DFT results

rhombohedral CaGeBr4 (R-3m); HSE06+D3; calculated bandgap energy: 2.97 eV